Computed values

According to r²SCAN+rVV10, KNb3O8 in No. 63 has a shear modulus G of 28 GPa and an E of 74 GPa. According to r²SCAN, Y4SiS3 in I4/mmm has a ΔEf of -2.00 eV atom⁻¹. At the r²SCANh level, Ge2Si in No. 138 shows a ΔEf of 0.05 eV atom⁻¹. According to r²SCAN+U, Nd2Cu2O5 in No. 55 (remark: 4f moments left out) has a maximum local moment m_max of 0.61 μ_B, a magnetization of 0.00 T and an energy of the lowest non-ferromagnetic order relative to the ferromagnetic state of -124.1 meV per magnetic atom. At the r²SCAN level, Zr3C2O2 in No. 166 shows a theoretical density of 6.32 g cm⁻³, an energy above the convex hull of competing phases of 123 meV/atom, an energy of cohesion of 7.48 eV atom⁻¹ and a N(EF) of 0.05 per eV per atom. According to r²SCAN+U+rVV10, MoF4 in No. 139 has a bulk elastic modulus of 67 GPa. According to phonons at Γ and the response to a field (r²SCAN+rVV10), ordered CdTe0.25Se0.75 in No. 25 has a static dielectric constant used in AMSET of 10.2 and an effective polar phonon energy of 24 meV. At the time-dependent LDA level, Th2S3 in Pnma shows an energy of the dominant peak in the electron energy-loss spectrum from time-dependent DFT of 26.8 eV.